Simulation summary

Calculations on Ta(CH$_3$O)$_3$(NH$_2$)/ε-TaN(10$\bar{1}$1) (N-terminated surface) with rev-vdW-DF2 yield a d_Ta–N of the adsorbed species of 2.18 angstrom.